## gaseous SiF2(NH2), name: amidodifluorosilicon
ωB97M-V//ωB97X-D3(BJ) results
remark: not checked against measurements
first vertical ionization energy: 8.79 eV
adiabatic ionization energy: 7.43 eV
VEA: 1.00 eV
AEA: 1.82 eV
vertical detachment energy of the anion: 2.61 eV

## an O vacancy near the interface of amorphous Al2O3 on amorphous In3GaZn2O8, 4.2 Å into the amorphous Al2O3 from interface 2, at a site bonded to 3 Al
HSE06 hybrid DFT results
remark: one site in one model; one charge is only metastable; not converged with the cell's size; an unsure charge correction; a lower structure may be missing; this method missed its lab check; includes rebonding
vertical trap level E_T − E_V(a-In3GaZn2O8) for charge +1 → +2: 1.31 eV
E_rel (q: +1 → +2, after the vertical transition): 3.09 eV
ΔQ = (Σ m_i ΔR_i²)^½ between charge states +2 and +1: 14.8 amu^½ Å

## InGaZnO4 (indium gallium zinc oxide) (space group P2/m), nitrogen-silicon pair (N_{O}–Si_{Ga}), Ga and Zn ordered in rows, charge +1, C1 symmetry, local vibrational mode: the highest of 4, mainly a stretch of O-Si
r2SCAN meta-GGA results
mode kinetic energy fraction on O at 1.64 Å from the defect's Si: 0.49
fractional contribution of the defect's silicon atom to the kinetic energy of the mode: 0.41
mode kinetic energy fraction on O at 1.67 Å from the defect's Si: 0.05

## gas-phase ion-pair formation e⁻ + InCl2(NMe2) → InCl(NMe2)⁺ (as loosely held pieces) + Cl⁻ + e⁻
r²SCAN-D4//ωB97X-D3(BJ) results
remark: not checked against measurements
thermodynamic energy threshold E_thr at 0 K: 5.61 eV

## HfO2 with the monoclinic P21/c structure and dual cation substitution by Al (6.25%) and V (6.25%), zero external stress, random alloy modelled by one Hf28Al2V2O64 SQS
r²SCAN+rVV10 results
density ρ: 9.477 g/cc
effective polar phonon frequency ω_eff: 327 cm^-1

## fragmentation of adsorbed CH2C(C)C(CH2)CH2 into CH2CCH2 and CH2CC adspecies on Al-terminated RuAl(100)
rev-vdW-DF2 results
remark: not checked against measurements
reaction energy relative to isolated adsorbed species, without coadsorbate interactions: 0.44 eV

## CH2C adsorbed on the Al/Rh termination of RhAl(110)
rev-vdW-DF2 results
remark: this method missed its lab check
formation energy relative to CH4(g) and H2(g): 2.64 eV

## amorphous HfO2 with 6.7 OH per nm², HfCl4 adsorbed on a full inhibitor layer of acetic acid (bound by AcOH + OH* → C2H3O2* + H2O; 6.7 per nm²), less one molecule per cell,, 1.19 nm² cell, gas at 10 Pa
transition-state theory on HSE06-D3(BJ)//r²SCAN+rVV10 results
remark: not checked against measurements; one patch of a glass that a learned potential made; with estimated vibrations
log10(θ) at adsorption-desorption equilibrium for the intact molecule, 250 °C, reactions ignored: 0.0

## amorphous In-Zn-O with In:Zn = 1:5, O atom (neighbours Zn at 1.92 Å (which has 4 O), Zn at 1.98 Å (4 O), In at 2.06 Å (5 O); 2.48 Å from the defect) at interstitial H (charge 0; as H on metal; nearest metals Zn at 1.7 Å, Zn at 1.7 Å, Zn at 2.4 Å, Zn at 2.5 Å and Zn at 2.9 Å)
HSE06 on r²SCAN geometries results
remark: a learned potential made the glass; the structure isn't a minimum in HSE06; this form is never the stable one in HSE06
isotropic hyperfine interaction constant of the ¹⁷O nucleus: -27.6 MHz
¹⁷O hyperfine principal value (smallest in magnitude): -6.6 MHz
intermediate-magnitude principal value of the ¹⁷O hyperfine tensor: -6.9 MHz
principal value of A(¹⁷O) with the largest magnitude: -69.1 MHz

## an isolated pair of neutral Co and Tl atoms, lowest electronic state found, relative to the separate atoms
scalar-relativistic MP2 results
remark: not checked against measurements; lacks spin-orbit coupling, which matters here
interaction potential at an internuclear distance of 1 Å: 182.7 eV
interaction potential at an internuclear distance of 1.1 Å: 118.0 eV
interaction potential at an internuclear distance of 1.2 Å: 76.99 eV
interaction potential at an internuclear distance of 2 Å: 0.185 eV
interaction potential at an internuclear distance of 2.2 Å: -0.718 eV
interaction potential at an internuclear distance of 2.4 Å: -1.289 eV

## gaseous RuBr3, name: ruthenium tribromide
ωB97M-V//ωB97X-D3(BJ) results
remark: a ground state's spin is unsure
ΔE for cation relaxation from the neutral equilibrium structure: -0.11 eV

## aqueous conversion of [Co(C3H10N2)(H2O)4]²⁺ (octahedral, quartet, ligand bound by 2 amine N) to [Co(C3H10N2)(H2O)3]²⁺ (trigonal bipyramidal, quartet, ligand bound by 2 amine N), balanced by liquid water; ligand, in any protonation state: 1,3-diaminopropane
LC-ωPBE-D3(BJ)/SMD//B3LYP-D4 with no outer waters results
remark: not checked against measurements
standard free energy change ΔG° at 25 °C: 5.7 kJ/mol